First-principles data

* orthorhombic Hf₂ZrPb₃O₉ (Pmm2, No. 25): WC m_e* 0.30 m₀
* rhombohedral Ni₂BaAs₂O₈ (R-3, No. 148), fixed BaNi₂P₂O₈ cell: PW91 (remark: doubtful) m_e* 4.83 m₀
* NaCl-type cesium iodide, -3% equibiaxial strain in (001): r2SCAN meta-GGA m_e* 0.35 m₀; vs measured: unstrained CsI (CsCl type, Pm-3m): electron mass = 0.42 m_e (band mass, not polaron mass)
* tetragonal TaAlPb₂O₆ (P4/mmm, No. 123): rev-vdW-DF2 (remark: doubtful) m_e* 0.43 m₀
* monoclinic ScGa₄InN₆ (Cm, No. 8): revPBE m_e* 0.18 m₀
* MgHfSi2O7 (C2), -1.5% uniaxial strain along [010]: DFT (PBE) m_e* 0.59 m₀
* trigonal ThAg₂N₂ (P-3, No. 147), under an applied pressure of 6 GPa: DFT (PBEsol) m_e* 0.59 m₀
* In2GaAlO6 (Cm), -3.6% biaxial strain in the (100) plane: DFT (PBEsol) m_e* 0.24 m₀
* MgZn3O4 (Cm): DFT (PBE) m_e* 0.21 m₀
* CdGa2HfO6 (P-3m1): PBE+D3(BJ) m_e* 0.30 m₀
* tetragonal lithium hydroxide (P4/nmm, No. 129), -1% equibiaxial strain in (001): r2SCAN meta-GGA m_e* 0.66 m₀
* monoclinic NbTa₃N₄O₄ (Cm, No. 8), -3% equibiaxial strain in (100): DFT (PBEsol) (remark: doubtful) m_e* 0.65 m₀
* rhombohedral AlGaSc₂O₆ (R3, No. 146), [0001], [1-100] shear strain component = +0.75%: DFT (PBEsol) (remark: doubtful) m_e* 2.37 m₀
* monoclinic Ti₂GeO₆ (C2, No. 5): mBJ (remark: doubtful) m_e* 2.18 m₀
* wittichenite BiCu₃S₃, (100) plane strained biaxially by -3.6%, remaining dimensions unchanged: DFT (PBE) m_e* 0.89 m₀
* Ga2B3N3P2 (Cm), on the lattice of Al2B3N3P2: DFT (PBE) m_e* 0.41 m₀